Simulation summary

compound	space group	case	method	thermal expansion anisotropy (α_max − α_min along the cell axes) from 300 K to 1600 K in MD with a universal potential [ppm/°C]
YPt₂B	#180	temperature: 1600	PET-MAD	13.1
Ti₃GeC₂	#194	temperature: 1600	PET-MAD	0.2